monoclinic Ag2RbK3Sb2 (Pm, monoclinic) / DFT-HSE06 (remark: doubtful: it includes the strain energy of another functional's geometry) / mixing energy relative to Rb2AgSb and K2AgSb in the Cmcm structure 2.712 meV atom⁻¹
RbKAgSb (Ama2) / DFT-HSE06 (remark: doubtful: it includes the strain energy of another functional's geometry) / mixing energy relative to Rb2AgSb and K2AgSb in the Cmcm structure 4.504 meV atom⁻¹